(100)-oriented orthorhombic Mg$_{2}$Cd$_{2}$HgTe$_{5}$ surface [Imm2], film 9.2 angstroms in thickness
functional: WC
remark: doubtful: it includes the strain energy of another functional's geometry
surface energy: 0.3 J/m2